Calculated properties

SevenNet-0+D3(BJ) (machine-learned potential) run on YBi2Cu3O6 [C2/m] (remark: doubtful: the cell and its end members may not have kept one structure) finished: energy relative to the composition-weighted average of YCuO2 and BiCuO2 in their R-3m forms = 1.369 meV per atom